lanarkite (Pb2SO5) / r²SCAN+rVV10 (remark: doubtful) / directionally averaged hole effective mass (harmonic mean) 1.833 m_0
YbPdZn [Pnma] / DFT (PBEsol) (remark: doubtful: the average over energy may be far from the value at the Fermi level itself, and can even change the other way) / density of states within about 0.4 eV of the Fermi energy 3.673 states/eV per atom
Ba2PtAl2(11-20) surface [R-3m], 6.4 Å thick / DFT (PBEsol) / density of states within about 0.2 eV of the Fermi energy 0.940 states/eV per atom
Pd7Cu [Fm-3m], neutral Pd vacancy (next to 2 Cu and 10 Pd), 32-atom cell / optB88-vdW (remark: doubtful) / density of states within about 0.4 eV of the Fermi energy 1.394 states/eV per atom
InGa2P2As [P3m1], Se substituting for As (site 2 of 2), 1 in 6 / r2SCAN meta-GGA (remark: doubtful) / substitution energy E_sub 0.6 eV
GaAlGe(110) surface [F-43m], 4.4 Å thick / MACE-MPA-0 (machine-learned potential) / surface energy 0.5 J/m2
ScAu3O6 [P-1], zinc on the gold site (site 1 of 3), substitution level 1/9 / TM (remark: doubtful: it includes the strain energy of another functional's geometry) / substitution energy E_sub -1.3 eV
TiPt6Sn [P4/mmm] / TM / density of states within about 0.4 eV of the Fermi energy 0.441 states/eV per atom
In6P2As3Sb [P-4m2], selenium on the antimony site, substitution level 1/4 / PET-OMat-S (machine-learned potential) / substitution energy E_sub -0.9 eV
Y8Co3IrPd2 [Pm] / PET-OMat-S (machine-learned potential) / transverse elastic wave velocity in the polycrystal 2.006 km/s / θD from elastic constants 238.2 K
TiMnRhSn [F-43m], neutral missing titanium atom, 32-atom supercell / PBEsol+DMFT / highest long-lived on-site d-electron moment in the paramagnetic (PM) phase 2.057 μB / highest instantaneous on-site magnetic moment of the d electrons 2.659 μB
YNi2In(10-10) surface [P6_3/mmc], 11.3 Å thick / HSE12s / density of states within about 0.2 eV of the Fermi energy 0.602 states/eV per atom